Calculated properties

HSE06 on r2SCAN+rVV10 geometries run on vacancy-compensated La-doped Pca2₁ ZrO₂ (La on 6.25% of cation sites, vacancies on 1.56% of O sites) with the dopants filling adjacent cation planes normal to b in turn, zero stress, Zr₃₀La₂O₆₃ supercell, homogeneous switching via Pbcm with O atoms crossing the cation planes finished: theoretical bandgap energy (at the transition state) = 4.67 eV
DD-r2SCAN run on wurtzite aluminium nitride in P6₃mc, V(N)-C(N) associate, energetically preferred configuration in each charge state (remark: not checked against measurements) finished: lowest principal value of the force dipole tensor at defect charge q = 0 (positive when it dilates the crystal) = 1.5 eV, median of the three elastic dipole tensor eigenvalues for the defect with charge 0 (positive when the crystal tends to expand) = 4.5 eV, highest principal component of the elastic dipole tensor, P_max (charge state 0, positive for expansion of the host) = 6.2 eV
DD-PBE0 on HSE06 geometries run on alpha-quartz silicon dioxide, Se(O), charge state +1, total spin 1/2, approximate point group C1 finished: total spin population on the O atoms = 0.16 electrons, total spin population on the Se atoms = 0.85 electrons, total spin population on the Si atoms = 0.00 electrons
RPBE//rev-vdW-DF2 run on reaction MoI4(g) + 3 SiH4(g) → MoSi2(s) + SiI4(g) + 6 H2(g) (remark: this method missed its lab check, putting depositions too far uphill) finished: reaction energy (electronic) = -2.59 eV, ΔG_rxn (200 °C, each gas at 1 bar) = -3.95 eV, ΔG_rxn (300 °C, each gas at 1 bar) = -4.20 eV, ΔG_rxn (400 °C, each gas at 1 bar) = -4.47 eV
PBE0-D3(BJ) run on the gas-phase reaction SiH3Br → SiHBr + H2 (remark: the same calculation in ωB97M-V missed its lab check on main-group barriers) finished: activation enthalpy of an individual reaction step at 298 K = 243.4 kJ mol⁻¹, activation entropy ΔS‡ at 298 K, 1 bar, one step = 16 J/(mol K)
DFT-r2SCAN run on amorphous In-Ga-O with In:Ga = 1:2, O atom (bonded to 3 Ga; 3.16 Å from the defect) at an O vacancy (charge 0; the missing O was bonded to 1 In and 2 Ga; nearest metals Ga at 1.6 Å, Ga at 1.8 Å, In at 2.2 Å, Ga at 3.2 Å and Ga at 3.5 Å) (remark: such values missed their lab check; a learned potential made the glass) finished: ¹⁷O quadrupolar coupling constant C_Q = 4.51 MHz, EFG asymmetry parameter η = 0.47
PBE0-D3(BJ) on r2SCAN+rVV10 geometries run on a-Si₃N₄, reaction Si-N + NH3 → Si-NH2 + H-N of one molecule with one Si-N bond, at a typical 1.84 Å bond making Si–N–Si angles of 102° and 118°, target Si bonded to 4 N, leaving N to 3 Si (remark: a learned potential made the glass) finished: theoretical supercell bandgap at the Γ point prior to insertion of the molecule = 5.20 eV, theoretical Γ–Γ gap of the periodic cell in the product configuration = 4.99 eV
RPBE ΔSCF on r2SCAN+rVV10 geometries run on clean Cu(111) surface, surface Cu atom (bonded to 9 Cu, and to Hf of the adsorbate; 0.1 Å below the adsorbate-free surface's top heavy atom) beside the adsorbed product of the step HfCl4 → HfCl3* + Cl*, θ = 1.14 nm⁻² (remark: its lab check passed, but had no case like this; the product may have lower forms) finished: BE(Cu 2p3/2) relative to the Fermi edge with single-line experimental calibration = 933.26 eV, Cu 2p3/2 CLS relative to the substrate component = 0.45 eV